DFT results

compound  space group  system  measured  method  remark  result
β-PbF2  -  -  bulk modulus = 61.1 GPa (cubic, 300 K)  DFT-r2SCAN  -  bulk modulus 77 GPa
RbNaPbO3(20-1) slab  #15  -  -  DFT-r2SCAN  -  surface energy 0.6 J/m²
HgBeSe2  #122  -  -  r²SCAN+rVV10  -  formation energy -0.6 eV per atom
YbPtIn  P-62m  (11-21) surface  -  DFT-r2SCAN  -  surface energy 1.0 J/m²
LaAgNb2O7  I-4m2  -  -  the RPA on formation and cohesion (on r²SCAN's orbitals)  -  formation energy by the RPA -2.67 eV per atom
MnPtAl  #194  u: 3.0, double counting: fixed, bands: pbesol, kelvin: 600  -  PBEsol+DMFT at 600 K with U = 3 eV and a fixed double counting  -  magnetic ions' share of the states at the poorer edge of the gap by DMFT, taken as 0 if there is no gap or a wide band sets it 0.00 %
BeFeTe2  #115  -  -  r²SCAN+rVV10  -  shear modulus 26 GPa; Young's modulus 67 GPa
LiCdFeF6  P-31c  -  -  DFT-HSE06  -  formation energy -2.7 eV per atom
AgZnInTe3(010) slab  #8  -  -  r²SCAN+rVV10  -  ionization potential 5.3 eV
CaMn2SnO6  #146  -  -  derived from the RPA on the spins' coupling (on r²SCAN+U's orbitals)  -  lead of the best antiparallel order over parallel spins by the RPA 19 meV per magnetic atom
YBO3  #63  -  -  DFT-r2SCAN  -  density 4.50 g/cm³; energy above competing phases -82 meV/atom; cohesive energy 7.14 eV/atom
La2CuFeO6  #148  -  -  HSEsol  -  largest atomic moment 3.81 μB; magnetisation 0.31 T
CaLa2Ag4Zn2Al5  #71  -  -  DFT-r2SCAN  -  formation energy -0.3 eV per atom
Ta2V3B6  #65  -  -  DFT-r2SCAN  -  density of B p states at the Fermi level 0.0291 per eV per atom of any kind
fluorite CdF2  #225  -  band gap = 8.0 eV (approximate)  CAM-B3LYP  -  calculated band gap by CAM-B3LYP 8.38 eV
Ti2Ta3B6  #65  -  -  DFT-PBEsol  -  formation energy -0.9 eV per atom
Zr4MnCu(332) slab  #97  -  -  DFT-r2SCAN  -  surface energy 1.7 J/m²
Sr3Al2O6  #139  -  Sr3Al2O6 (Pa-3): band gap = 6.3 eV  DFT-HSE06  -  calculated least direct gap 3.87 eV; calculated band gap with spin-orbit coupling 3.65 eV
orthorhombic ErNiO3  -  -  -  DFT-r2SCAN  -  bulk modulus 208 GPa
CsTb2CuSe4  Cmcm  -  -  DFT-r2SCAN  -  bulk modulus 49 GPa
ZrAgZn  #194  -  -  DFT-r2SCAN  -  density 8.30 g/cm³; energy above competing phases 40 meV/atom; cohesive energy 3.52 eV/atom; states at Fermi level 0.46 per eV per atom
DyPtAl  Pnma  -  -  DFT-r2SCAN  -  shear modulus 40 GPa; Young's modulus 107 GPa
CsLaCdTe3(041) slab  #63  -  -  DFT-r2SCAN  -  surface energy 0.3 J/m²
SrY2Te4  #10  -  -  r²SCAN+rVV10  -  shear modulus 22 GPa; Young's modulus 55 GPa
LuInF6  #225  -  -  r²SCAN0  -  volume 18 Å³ per atom
AlN(331) slab  #216  -  -  r²SCAN+rVV10  may be polar  surface energy 3.5 J/m²
rock-salt YN  #225  -  -  r²SCAN+rVV10  -  shear modulus 131 GPa; Young's modulus 314 GPa
MgCdZn2Te4  #121  -  -  r²SCAN+rVV10, Reuss's bound at 300 K  -  Reuss bulk modulus at 300 K by r2SCAN 44.5 GPa
Ca2NiSi  #38  -  -  DFT-r2SCAN  -  volume 23 Å³ per atom
Hf2CoIn(331) slab  #225  -  -  DFT-r2SCAN  -  work function 4.3 eV
LiCrS2  #164  -  -  DFT-r2SCAN  -  formation energy -1.3 eV per atom
CsAlO2(110) slab  #227  -  -  DFT-r2SCAN  -  surface energy 1.1 J/m²